Simulation summary

BaO6PbTe (P312) by r²SCAN+D3(BJ) (remark: doubtful: it includes the strain energy of another functional's geometry) → enthalpy of formation -1.73 eV per atom
Hf-Fe-Co compound Hf3FeCo2 (P-3m1) by DFT (PBEsol) → net spin moment 0.30 μB per atom
LaPS (Pnma), -1.5% uniaxial strain along [100] by HSE06 hybrid DFT → atomic volume 22.7 A^3/atom
KN2Sb (Fd-3m) by WC → atomic volume 21.8 A^3/atom
InAl4As4Sb (I-4m2) by MN15 → calculated minimum direct band gap 2.839 eV
C5H5N3Te (P-1) by r²SCAN+D3(BJ) → atomic volume 12.1 A^3/atom
ScBiO3 (scandium bismuth oxide) (P-3m1) by r2SCAN meta-GGA → enthalpy of formation -2.40 eV per atom
FeS (P-6m2), on the lattice of TiS by r2SCAN meta-GGA → net spin moment 1.92 μB per atom